* CdIn2SiAs4 (I-42m): PET-OMAD-S (machine-learned potential) V/N 26.0 Å^3/atom